Simulation summary

At the HSE06 ΔSCF on r2SCAN+rVV10 geometries level, a Sb atom (bonded to 3 C) of gaseous trimethylantimony (SbMe3) (gas phase, single molecule) (remark: its lab check passed, but lacked some of these elements; its calibration, in a metal, may not carry over) shows a Sb 3d5/2 binding energy (referenced to the vacuum level, calibrated to one measured line) of 534.38 eV.
At the RPBE ΔSCF on r2SCAN+rVV10 geometries level, a Sb atom (bonded to 3 N) of gaseous tris(dimethylamido)antimony (Sb(NMe2)3) (gas phase, single molecule) (remark: its lab check passed, but lacked some of these elements; its calibration, in a metal, may not carry over) shows a Sb 3d5/2 binding energy (referenced to the vacuum level, calibrated to one measured line) of 534.60 eV.